DFT results

Calculations on the HgZnS₂(112̄0) surface in P3m1 (7.9 Å film) with PET-OMat-S (machine-learned potential) yield a surface energy γ of 0.2 J/m2. With PBEsol+U+D3, we obtain for the LaCuOS(100) surface in P4/nmm (4.0 Å film) (remark: doubtful: it includes the strain energy of another functional's geometry) a surface energy γ of 1.2 J/m2.